Q: What does PBEsol ΔSCF on r2SCAN+rVV10 geometries give for a surface Hf atom (bonded to 5 O, and to 2 Cl of the adsorbate; 0.7 Å below the adsorbate-free surface's top heavy atom) beside reacted TiCl4 (split into Cl3Ti (on Hf and O) and Cl (on Hf)) on bare (001) surface of monoclinic HfO<sub>2</sub> (coverage 0.95 per nm²) (remark: its lab check passed, but had no case like this; the surface is metastable, as it has a lower form; its calibration, in a metal, may not carry over; other products may be lower; less sure for a transition metal in a compound)?
A: The E<sub>B</sub>(Hf 4f7/2) (adsorbate-free surface E<sub>vac</sub> = 0, calibrated to one experimental line) is 21.84 eV.